Computed values

With transition-state theory on r2SCAN+rVV10, we obtain for one adsorbed Zn atom at an A-type step (square, {100}-like step face) on Zn(0001) (remark: this method missed its lab check on barriers; the prefactor is assumed, and may be tenfold off) a step-down rate per path via exchange with a step-edge atom at 25 °C of 5.6e+09 s⁻¹ and a step-down rate per path via exchange with a step-edge atom at 100 °C of 1.5e+10 s⁻¹.